Calculated properties

Compound & Space group & Case & Functional & Remark & Surface energy per unit area [J/m²] \\
\hline
Al$_3$Sb$_2$P (100) surface & Cmc2$_1$, No. 36 & 12.5 Å thick film & SCAN & doubtful: it includes the strain energy of another functional's geometry & 0.67 \\
dicalcium nitride (11$\bar{2}$0) surface & R$\bar{3}$m, No. 166 & 7.2 Å thick film & DFT (PBE) & - & 0.77 \\